Computed values

CCHCHCHCCHC adsorbed on Ni(111) by optB88-vdW//rev-vdW-DF2 (remark: the same calculation in rev-vdW-DF2 missed its lab check) → formation energy ΔEf with respect to gaseous CH₄ and H₂ 8.03 eV
cyclo[C(CHCH)CCHCHCHCH] adsorbed on Mo(321) by r2SCAN+rVV10//rev-vdW-DF2 (remark: the same calculation in rev-vdW-DF2 missed its lab check) → formation energy ΔEf with respect to gaseous CH₄ and H₂ 6.96 eV
EtCp adsorbed on Ru(10-11) by optB88-vdW//rev-vdW-DF2 (remark: the same calculation in rev-vdW-DF2 missed its lab check) → formation energy ΔEf with respect to gaseous CH₄ and H₂ 4.44 eV
OH adsorbed on the MeCp-precovered Ir(111) surface (1.9 MeCp/nm²), cell cross-section 1.61 nm^2 by RPBE//rev-vdW-DF2 (remark: the same calculation in rev-vdW-DF2 missed its lab check on clean surfaces) → formation energy ΔEf with respect to gaseous H₂O and H₂ 0.62 eV
fluorine interstitial in melt-quenched amorphous InGaZnO₄ (270 K/ps), at a site where it rests at charge -1 as a fluoride ion, with F bonded to Zn at 2.05 Å, Ga at 2.16 Å, In at 2.25 Å, Fermi level at the conduction band minimum, against ½F2 by HISS (remark: a learned potential made the glass; not checked against measurements; one site in one model) → formation energy at charge -1 -4.53 eV
CH₃CH₂CH₂/β-Mo₂N(001) (mixed Mo/N termination) by RPBE//rev-vdW-DF2 (remark: the same calculation in rev-vdW-DF2 missed its lab check) → formation energy ΔEf with respect to gaseous CH₄ and H₂ 2.35 eV
Rh(111) with adsorbed Rh(CO)₄ by r2SCAN+rVV10//rev-vdW-DF2 (remark: the same calculation in rev-vdW-DF2 missed its lab check; a ligand is bound by another atom than usual; the slab's lower magnetic state isn't used) → formation energy (reference phases: Rh(s), CH₄(g), H₂O(g), H₂(g)) 5.14 eV
substitutional N at the O site in a-InGaZnO with In:Ga:Zn = 10:1:1, in place of an O atom that had three In neighbors at 2.01, 2.12 and 2.14 Å, Fermi level at the bottom of the conduction band, with 1/2 N₂ and 1/2 O₂ as references by hybrid DFT (HSE06) (remark: a learned potential made the glass; not checked against measurements, and a related check on crystals missed; a single hole may be bound too weakly; one site in one model) → formation energy at charge 0 4.73 eV
O₂_i molecule in a-In-Ga-Zn-O at an In:Ga:Zn atomic ratio of 1:4:1, at a site beside a void where it rests at charge 0 as a triplet O2 molecule, with O bonded to Zn at 2.37 Å, and O bonded to Zn at 2.50 Å, Fermi level at the conduction band minimum, against O2 gas by DD-PBE0 (remark: a learned potential made the glass; not checked against measurements, and a related check on crystals missed; without dispersion; one site in one model) → formation energy at charge 0 0.86 eV, formation energy at charge -1 -0.60 eV, formation energy at charge -2 -1.36 eV
W(CH3NCH2)(N(CH3)2) adsorbed on Si-terminated tetragonal WSi2(112) by rev-vdW-DF2 (remark: this method missed its lab check) → formation energy (reference phases: W(s), CH₄(g), NH₃(g), H₂(g)) 2.26 eV
Cu(CF3C(O)CC(CF3)O)(hfac) adsorbed on Al-terminated θ-CuAl2(001), hfac: hexafluoroacetylacetonate by RPBE//rev-vdW-DF2 (remark: the same calculation in rev-vdW-DF2 missed its lab check) → ΔE_form, energy zero set by solid Cu and H₂O, CH₄, HF and H₂ gases 21.28 eV
SiH3SiH adsorbed on Si-terminated ZrSi2(021) (axes c < a < b) by RPBE//rev-vdW-DF2 (remark: the same calculation in rev-vdW-DF2 missed its lab check; a bond is so stretched that an adsorbate may be little more than its pieces) → formation energy ΔEf with respect to gaseous SiH₄ and H₂ -0.36 eV
SiH3SiH adsorbed on Si/Ti-terminated C54-TiSi2(131) (axes a < b < c) by rev-vdW-DF2 (remark: this method missed its lab check; an adsorbate has partly split) → formation energy ΔEf with respect to gaseous SiH₄ and H₂ -1.84 eV